Calculated properties

formula	symmetry	case	functional	remark	result
Sr2Ag2PSb	P-6m2	at 1.5 GPa	PBEsol	-	density of states within about 0.2 eV of the Fermi level 0.064 states/eV per atom
NaCl-type mercury(II) selenide	-	at 6 GPa	optB88-vdW	-	density of states within about 0.2 eV of the Fermi level 0.509 states/eV per atom; mean Fermi velocity 6.995 10⁵ m/s
V2Cr2C3	C2/m	+1% biaxial strain in the (001) plane	PBEsol	-	density of states within about 0.2 eV of the Fermi level 0.660 states/eV per atom; energy relative to the unstrained cell 2.734 meV/atom; mean in-plane stress, positive in tension 4.950 GPa
Ca2MoO4	No. 139	-	PBEsol	-	density of states within about 0.2 eV of the Fermi level 0.380 states/eV per atom
alpha-molybdenum monoboride	-	-4.5% uniaxial strain along [001]	r2SCAN+D3(BJ)	-	density of states within about 0.2 eV of the Fermi level 0.308 states/eV per atom; energy relative to the unstrained cell 35.29 meV/atom; uniaxial stress, positive in tension -25.80 GPa
GaBSb2	No. 160	-	SCAN	-	density of states within about 0.2 eV of the Fermi level 0.052 states/eV per atom
BaYSb	No. 139	on the lattice of BaYBi	r2SCAN	-	density of states within about 0.2 eV of the Fermi level 1.293 states/eV per atom
GaGe	F-43m	on the lattice of SnGe	PBEsol	-	density of states within about 0.2 eV of the Fermi level 0.718 states/eV per atom; mean Fermi velocity 6.273 10⁵ m/s; shear modulus (Hill average) 6.87 GPa; Young's modulus (Hill average) 18.32 GPa; elastic constant C11 23.04 GPa; elastic constant C12 15.92 GPa
Sn2PSe2	R-3m	+1.6% uniaxial strain along [11-20]	vdW-DF-cx	-	density of states within about 0.2 eV of the Fermi level 0.231 states/eV per atom
AgMnS2	No. 194	-	r2SCAN	doubtful: it relaxed to a cell whose proportions differ from the given one's by over 8%	density of states within about 0.2 eV of the Fermi level 0.416 states/eV per atom; spin polarisation near the Fermi level 100 %; largest spin moment on one atom 3.911 μB
FeNi4Cu2	No. 12	-	OFR2	-	density of states within about 0.2 eV of the Fermi level 0.896 states/eV per atom; spin polarisation near the Fermi level -60.21 %; largest spin moment on one atom 2.806 μB
BaAuSn	No. 187	-	PBEsol+D3(BJ)	-	density of states within about 0.2 eV of the Fermi level 0.482 states/eV per atom; mean Fermi velocity 5.018 10⁵ m/s
ErZrCo2	No. 225	+3% biaxial strain in the (110) plane	PBEsol+U	doubtful: the cells may be in different spin or electronic states, so their differences needn't come from the stated change	density of states within about 0.2 eV of the Fermi level 0.733 states/eV per atom; mean Fermi velocity 3.683 10⁵ m/s; spin polarisation near the Fermi level 3.59 %; largest spin moment on one atom 2.921 μB
ordered Ga0.2In0.8As0.2Sb0.8	No. 160	+1% uniaxial strain along [0001]	OFR2	-	density of states within about 0.2 eV of the Fermi level 0.067 states/eV per atom
Cr3Ge	No. 225	-0.5% biaxial strain in the (111) plane	LDA	-	density of states within about 0.2 eV of the Fermi level 1.028 states/eV per atom; mean Fermi velocity 2.817 10⁵ m/s; largest spin moment on one atom 0.000 μB; spin polarisation near the Fermi level -54.71 %
AuIn2	Fm-3m	+0.75% uniaxial strain along [111]	HISS	-	density of states within about 0.2 eV of the Fermi level 0.293 states/eV per atom; mean Fermi velocity 14.25 10⁵ m/s